crystal & symmetry & case & method & remark & result & experimental value \\
\hline
TaBiBa$_{2}$O$_{6}$ & C2/m, No. 12 & - & MACE-MPA-0 (machine-learned potential) & - & volume 16.3 Å³ per atom & - \\
BiScO$_{3}$ & Cc, No. 9 & - & PBEsol & - & lowest optical phonon at the zone centre (negative if imaginary) 23.10 cm⁻¹; mean electronic relative permittivity 5.977; long-wavelength refractive index (mean over directions) 2.445 & - \\
Ca$_{4}$P$_{2}$IBr & P2/m, No. 10 & - & PBEsol & - & volume 27.6 Å³ per atom & - \\
TaSrNO$_{2}$ & I4cm, No. 108 & - & DD-RSH-CAM & - & computed band gap 3.64 eV & TaSrNO2 (I4/mcm): band gap = 2.1 eV \\
Al$_{2}$RhRu$_{2}$Ti & P2/m, No. 10 & - & vdW-DF-cx & - & density of states within about 0.4 eV of the Fermi level 0.459 states/eV per atom & - \\
Al$_{5}$PAsSb$_{3}$ & Imm2, No. 44 & at 3 gigapascals & SevenNet-l3i5+D3(BJ) (machine-learned potential) & - & volume 24.8 Å³ per atom & - \\
Li2PbF6 & P-31m & - & optB88-vdW & - & electron effective mass 0.83 electron masses & - \\
ZnNiBa$_{4}$ & P4/mmm, No. 123 & - & optPBE-vdW & - & computed band gap 0.00 eV & - \\
AgNCO & P2$_{1}$/m, No. 11 & +2% equibiaxial strain in (001) & rVV10 & - & lowest optical phonon at the zone centre (negative if imaginary) 39.30 cm⁻¹ & - \\
FeGe$_{3}$Se$_{2}$Te$_{2}$ & Cm, No. 8 & - & PBEsol & not the ground state & computed band gap 0.00 eV & - \\
NbTi$_{2}$C & C2/m, No. 12 & - & PBEsol & - & phonon-limited resistivity at 300 K 32.3 μΩ cm & - \\
Pt$_{2}$Mo$_{2}$Se$_{7}$Te & P3m1, No. 156 & - & r2SCAN+rVV10 & doubtful: a missing or small moment may come from starting with too little spin, or none; without LO-TO splitting & highest zone-center phonon 272 cm⁻¹ & - \\